{"formula": "initial intermediate in aqueous-phase Al–Sb bond breaking by HBr in the Al(OH)2(H2O)–SbH2 cluster model of AlSb", "case": "3 further explicit waters, etchant at 1 mol/L, its parts already together, a path on which the metal first binds the new group; at this point: with the bond whole and a new group other than water on the metal", "xc": "B3LYP-D4/C-PCM", "Al–Sb distance to the leaving group [Å]": 2.657, "Al-Br bond length (entering group) [Å]": 2.364, "angle θ between the newly formed bond and the bond to the leaving group (LG) [°]": 118}
{"formula": "a-InGaZnO4 model prepared by cooling at 3 K/ps", "case": "Zn atom (bonded to 5 O at 1.97 to 2.13 Å), defect-free, melt-quenched sample 4", "xc": "LAK on r²SCAN geometries", "remark": "such values missed their lab check; a learned potential made the glass; the sign means little, as η is near 1", "QCC C_Q for Zn-67 [MHz]": 14.2}
{"formula": "surface reaction Al(C2H5)2(acac)(ads) → Al(C2H5)2(ads) + acac(ads) on Al/Ni-terminated NiAl(110)", "case": "acac: acetylacetonate", "xc": "optB88-vdW//rev-vdW-DF2", "remark": "the same calculation in rev-vdW-DF2 missed its lab check; DFT didn't follow the whole path", "Ea from the adsorbed reactant [eV]": 1.16, "ETS relative to the gas-phase reactant [eV]": 0.02}
{"formula": "amorphous In-Zn oxide (In:Zn = 1:5)", "case": "Zn atom (neighbours O at 1.93, 1.93 and 2.02 Å; nearest metal Zn at 2.74 Å; 1.94 Å from the defect) at an O vacancy (charge +1; the missing O was bonded to 4 Zn; nearest metals Zn at 1.9 Å, Zn at 1.9 Å, Zn at 2.0 Å, Zn at 2.1 Å and Zn at 3.5 Å)", "xc": "LAK on r²SCAN geometries", "remark": "not checked against measurements; a learned potential made the glass; it may ionize in a larger cell; the isotropic part lacks core polarization; this form is never the stable one in HSE06", "zinc-67 isotropic hyperfine constant [MHz]": 147, "⁶⁷Zn hyperfine tensor eigenvalue closest to zero [MHz]": 137, "⁶⁷Zn hyperfine coupling Ayy (intermediate-magnitude principal value) [MHz]": 140, "⁶⁷Zn hyperfine tensor eigenvalue of greatest magnitude [MHz]": 164}